DFT results

According to HSE06 on r2SCAN+rVV10 geometries, wurtzite-structure Al0.75Sc0.25N with 12.5% of its cation sites occupied by Gd (no applied stress, one quasirandom Al30Sc12Gd6N48 supercell, single-domain homogeneous reversal by way of the h-BN-type structure) (remark: 4f levels left out) has a calculated band gap (at the transition state) of 2.57 eV.
At the r2SCAN+rVV10 level, the reaction O-[C4H12NSi]* + MoCl5 → O-MoCl4* + [C4H12NSi]Cl* at a full inhibitor layer of bis(dimethylamino)dimethylsilane (bound by SiMe2(NMe2)2 + H* → SiC4H12N* + C2H7N; 2.0 per nm²), less one molecule per cell, on a-TiO2 with an OH site density of 4.1 sites/nm² (supercell area of 1.46 nm²) (remark: an unconfirmed saddle; one patch of a glass that a learned potential made) shows a Bader charge of the reacting O atom at the transition state of -1.24 e, a Bader charge of the reacting Si atom at the transition state of 2.99 e, a Bader charge of the reacting Mo atom at the transition state of 2.23 e and a Bader charge of the reacting Cl atom at the transition state of -0.63 e.
According to optB88-vdW//r2SCAN+rVV10, tetrakis(dimethylamido)hafnium adsorbed on a full inhibitor layer of pyridine (bound by pyridine → pyridine*; 2.5 per nm²), less one molecule per cell, on bare Ru(0001) surface (supercell area of 1.57 nm²) (remark: not checked against measurements) has a molecular adsorption energy (negative if bound) of -1.27 eV.
At the LDA level, Al/Ta co-substituted Pca2₁ HfO2 (Al on 3.12% of cation sites, Ta on 3.12% of cation sites) (stress-free boundary conditions, one quasirandom Hf30AlTaO64 simulation cell, whole-cell polarization switching that swaps polar and spacer layers) (remark: not checked against measurements) shows a switching barrier of 107.2 meV per formula unit, an energy of the reversed state relative to the start, with the dopants left in place of -1.7 meV per formula unit and a spontaneous polarization (half the charge switched along c) of 55.0 μC/cm².
According to harmonic transition-state theory on rev-vdW-DF2, the reaction SiOCH(CH3)2* → CH3CH(CH3)O* + Si* on Si-terminated C54-TiSi2(111) (remark: this method missed its lab check on barriers; the surface itself rearranges) has a log10 of the backward rate constant in s⁻¹ (300 °C, per site at unit coverages) of 4.9.
According to r2SCAN+rVV10, baddeleyite-type (P21/c) HfO2 with 12.5% W substitution and 6.25% charge-compensating vacancies, both as a share of cation sites (fully relaxed, single Hf26W4O64 SQS) has an effective coordination number of W of 4.9, a mean bond length of W of 1.899 Å, an effective coordination number of Hf of 6.6, a mean bond length of Hf of 2.117 Å, an effective coordination number of O of 3.1 and a mean bond length of O of 2.081 Å.
At the PBE0-D3(BJ)/SMD//B3LYP-D4 level, Si–O bond cleavage in Si(OH)F2-OSiH3 (a cluster model of SiO2) by HF2⁻ in aqueous solution (associative pathway, 2 additional explicit waters, etchant concentration 1 mol/L) (remark: this method missed its lab check) shows a Gibbs energy barrier at 25 °C (largest rise from the reactants or any minimum reached first) of 40.3 kJ/mol and a log10 of the Eyring rate per bond in s⁻¹ (25 °C, 1 mol/L of etchant) of 5.7.
According to rev-vdW-DF2, PtAl2(310) (Fm-3m) (remark: not checked against measurements) has a surface energy of 1.80 J/m².
According to scalar-relativistic LDA, an isolated neutral Na–Bi atom pair (different orbitals for different spins, lowest state found) (remark: unlike r2SCAN's) has a net number of unpaired spins (1.6 Å apart) of 0.00.
According to RPBE//r2SCAN+rVV10, the etch step (*Si)2(*SiCl)SiCl + HCl(g) → (*Si)(*SiCl)SiCl2 + *SiH (HCl breaking the Si-Si back bond) on Si(100)-(2×1):Cl with one Cl on each dimer atom (cell area 1.18 nm²) (remark: r2SCAN+rVV10 missed its lab check on barriers) has an activation barrier (from the adsorbed state) of 2.20 eV, a transition-state energy (relative to the separated reactants) of 2.28 eV, a reverse barrier of 1.31 eV and an overall barrier (largest rise from any state to a later one) of 2.28 eV.
According to transition-state theory on RPBE//r2SCAN+rVV10, the etch step SF6(g) → 2 F (each on 2 Cu) + SF4 (on 1 Cu), where the SF4 is held only through its F, with no bond from its S to the surface (SF6 breaking its S-F bond) on bare Cu(100) surface (cell area 1.01 nm²) (remark: not checked against measurements; a structure isn't fully relaxed) has a log10 of the rate of crossing the barrier in s⁻¹ (from the gas at 1 Torr, per free site, 25 °C) of -5.0, a log10 of the rate of crossing the barrier in s⁻¹ (from the gas at 1 Torr, per free site, 250 °C) of -1.0 and a log10 of the rate of crossing the barrier in s⁻¹ (from the gas at 1 Torr, per free site, 600 °C) of 1.5.
At the PBEsol on rescaled r2SCAN geometries (VASP) level, interstitial Cu at the intrinsic stacking fault on (111) in AlP (F-43m) (charge +1) (remark: not checked against measurements; uncertain by about 0.005 eV from the potential step across the fault) shows a segregation energy (on the lowest site in the fault, negative if bound, from the side of the polar fault on which the guest's energy is lower) of 0.254 eV and a segregation energy (on the lowest site near the fault, negative if bound, from the side of the polar fault on which the guest's energy is lower) of -0.002 eV.
According to DD-PBE0 on HSE06 geometries, an oxygen-site vacancy in m-HfO2 (charge -1, spin 1/2, on the O site with 4 Hf at a mean 2.20 Å, about C1 symmetry, nucleus: Hf with 6 O at 2.05 to 2.25 Å, 3.39 Å from the atom with the most spin) (remark: hardly checked against measurements for such a metal; the orbital term is left out, and may be large; the isotropic part lacks core polarization) has an isotropic ¹⁷⁷Hf hyperfine coupling a of 47.9 MHz and an axial ¹⁷⁷Hf hyperfine coupling b (A∥ = a + 2b) of 4.43 MHz.
According to ωB97M-V/SMD//B3LYP-D4 with 12 explicit outer waters, [In(H2O)6]3+ + C9H6NO- = [In(C9H6NO)(H2O)4]2+ + 2 H2O (aqueous) (ligand, in any protonation state: 8-hydroxyquinolinate) (remark: this method missed its lab check; the method's mean absolute error on like measurements is 1.8 log units) has a log10 of the binding constant at 25 °C of 15.1 and a standard Gibbs energy of reaction at 25 °C of -86.1 kJ/mol.
According to scalar-relativistic r2SCAN, an isolated pair of neutral As and Tl atoms (lowest electronic state found) has an energy of the next electron configuration found above the lowest (0.35 Å apart) of 0.10 eV, an energy of the next electron configuration found above the lowest (0.45 Å apart) of 0.66 eV, an energy of the next electron configuration found above the lowest (0.5 Å apart) of 0.31 eV, an energy of the next electron configuration found above the lowest (0.6 Å apart) of 0.63 eV, an energy of the next electron configuration found above the lowest (1.8 Å apart) of 0.80 eV and an energy of the next electron configuration found above the lowest (2 Å apart) of 0.05 eV.
According to RPBE ΔSCF on r2SCAN+rVV10 geometries, an N atom (bonded to 2 Si and Sn; one of 2 alike) of gaseous bis(bis(trimethylsilyl)amido)tin (Sn(hmds)2) (isolated gas-phase molecule) has a core-level N 1s binding energy (from the vacuum level, calibrated to one measured line) of 401.81 eV and a core-level N 1s binding-energy shift (relative to N bonded to 3 H in gaseous NH3) of -3.71 eV.
According to r2SCAN, one added water molecule (whole or as two hydroxyls) in amorphous In-Ga-Zn oxide (In:Ga:Zn = 3:1:2) (charge 0, as two hydroxyls, with O bonded to Zn at 2.05 Å, In at 2.23 Å, In at 2.36 Å, and O bonded to In at 2.07 Å, In at 2.15 Å) (remark: a learned potential made the glass) has a highest harmonic wavenumber of the defect's atoms, with the host held of 3653 cm-1 and a mean Bader charge of that O of -1.27 e.
At the HSE06 on r2SCAN geometries level, an O atom (bonded to 1 In, 2 Ga and 1 Zn; 2.65 Å from the defect) at an O vacancy holding two H (charge +2; as one H on metal and a hydroxyl; the missing O was bonded to 2 Ga and 1 Zn; nearest metals Ga at 2.0 Å, Zn at 2.1 Å, Ga at 2.5 Å, Ga at 3.1 Å and In at 3.4 Å) in amorphous InGaZnO4 (remark: such values missed their lab check; a learned potential made the glass) shows a quadrupole coupling C_Q of ¹⁷O of 3.35 MHz.
According to transition-state theory on optB88-vdW//r2SCAN+rVV10, the reaction [C2H3O2]* + Mo(MeCp)(CO)2(NO) → [C2H3O2]Mo(MeCp)(CO)(NO)* + CO (Mo(MeCp)(CO)2(NO) = dicarbonyl(methylcyclopentadienyl)(nitrosyl)molybdenum) at a full inhibitor layer of acetic acid (bound by AcOH + OH* → C2H3O2* + H2O; 5.4 per nm²) on a-Al2O3 with an OH site density of 7.2 sites/nm² (1.11 nm² supercell, gas pressure 10 Pa) (remark: not checked against measurements; from a constrained structure, not a true saddle; one patch of a glass that a learned potential made; the reference layer relaxed to a lower form; the slab has a lower form; with estimated vibrations) has a log10 of the net rate per site in s⁻¹, ignoring competing reactions (150 °C) of -11.7, a log10 of the net rate per site in s⁻¹, ignoring competing reactions (250 °C) of -9.9 and a log10 of the net rate per site in s⁻¹, ignoring competing reactions (350 °C) of -8.7.
At the rev-vdW-DF2 level, the reaction Ni(tmeda)Cl2(g) + 3 SiH3N(CH3)2(g) → NiSi2(s) + tmeda(g) + 3 HN(CH3)2(g) + SiCl2(g) + 3 H2(g) (tmeda: tetramethylethylenediamine) (remark: this method missed its lab check, putting depositions too far uphill) shows an electronic reaction energy of -0.18 eV, a reaction free energy with each gas at 1 bar (200 °C) of -2.76 eV, a reaction free energy with each gas at 1 bar (300 °C) of -3.28 eV and a reaction free energy with each gas at 1 bar (400 °C) of -3.79 eV.
According to r2SCAN+rVV10, the reaction [C2H5O]* + Ru(tmm)(CO)3 → [C2H5O]Ru(tmm)(CO)2* + CO (Ru(tmm)(CO)3 = tricarbonyl(trimethylenemethane)ruthenium) at a full inhibitor layer of ethanol (bound by EtOH → C2H5O* + ½ H2; 5.9 per nm²) on bare Mo(110) surface (supercell area of 1.54 nm²) (remark: not checked against measurements; from a constrained structure, not a true saddle) has a transition-state energy (relative to the separated reactants) of 2.49 eV and an activation barrier (from the adsorbed state) of 2.98 eV.
At the HSE06 level, H_i near the m-HfO2(001)/a-SiO2 interface (m-HfO2 side, d = 2.3 Å from interface 2, q = +1: bonded to 1 O, q = -1: bonded to 2 Hf) (remark: one site in one model; this method missed its lab check) shows an isotropic H-1 hyperfine coupling of the atom with the most spin (charge state 0) of 1076.4 MHz.
According to rev-vdW-DF2, transfer of the cyclic CCHCHCHCH ligand from adsorbed Rh(cyclo[CCHCHCHCH])(CO)2 to the Rh(211) surface, giving Rh(CO)2* and cyclo[CCHCHCHCH]* (remark: this method missed its lab check; the saddle has no imaginary mode on a rigid slab; the barrier may be too low, as DFT didn't follow the whole path) has an activation barrier from the adsorbed reactant of 0.76 eV.
At the rev-vdW-DF2 level, CoH(PF2)(PF3)2* → Co(PF2)(PF3)2* + H* on Al/Co-terminated CoAl(110) shows a Co-H distance in the transition state (breaking bond) of 2.13 Å, a magnitude of the transition state's imaginary frequency (rigid slab) of 590 cm-1, a net Bader charge on the adsorbate in the transition state of -1.47 e and a zero-point correction to the forward barrier of -0.05 eV.